DFT results

| compound | space group | system | theory | remark | formation energy [eV per atom] |
|---|---|---|---|---|---|
| HgZnSe2 | P3m1 | - | LAK | doubtful: it includes the strain energy of another functional's geometry | -0.43 |
| NbTa2C3 | P-3m1 | - | DFT-PBEsol | - | -0.67 |
| TaLu3O7 | C2221 | - | MACE-MPA-0 (machine-learned potential) | - | -3.63 |
| Ge8Te5Se3 | - | sheet | PET-OMAD-S (machine-learned potential) | - | -0.06 |